{"compound": "monoclinic hafnium dioxide", "system": "zirconium substituting for hafnium paired with aluminum substituting for hafnium, defect charge of -1", "method": "DFT (r2SCAN)", "O Bader charge (one atom, 0.7 Å from the defect center) [e]": -1.40, "O Bader charge (one atom, 2.2 Å from the defect center) [e]": -1.38, "avg. Bader charge (2 O sites, 2.4 Å from defect center) [e]": -1.38, "Hf Bader charge (one atom, 2.8 Å from the defect center) [e]": 2.64, "O Bader charge (one atom, 2.9 Å from the defect center) [e]": -1.30, "O QTAIM charge (single atom, 3.0 Å from the defect centre, lower-valued of 2 site types there) [e]": -1.36}